r2SCAN+rVV10 run on InSbSe (Cm, monoclinic) (remark: without LO-TO splitting) finished: highest-frequency Γ mode without LO–TO splitting = 202 cm-1